Simulation summary

When orthorhombic AuBa2O3 (Cmcm) is calculated with DFT-HSE06, the calculated least direct gap is 3.50 eV, the calculated band gap with spin-orbit coupling is 3.25 eV and the calculated least direct gap with spin-orbit coupling is 3.35 eV.
When monoclinic TaCuBaS4 (P2_1/m) is calculated with r²SCAN+rVV10, the energy above hull is 68 meV/atom, the cohesive energy is 5.19 eV/atom, the density is 4.95 g/cm³ and the formation energy with spin-orbit coupling is -1.330 eV/atom.
We ran DFT-r2SCAN on orthorhombic Zn2CoLa (Cmcm) and found that its magnetic moment is 0.00 μB per atom.
We ran DFT-r2SCAN on Ca3Cu8Ga (R3m) and found that its electrons per atom (filled shells, Cu 3d) is 9.8, its band centre from the Fermi level (filled shells, Cu 3d) is -3.16 eV, its electrons per atom (filled shells, Ga 4s) is 1.6, its band centre from the Fermi level (filled shells, Ga 4s) is -5.98 eV, its electrons per atom (filled shells, Ga 4p) is 3.0 and its band centre from the Fermi level (filled shells, Ga 4p) is -2.48 eV.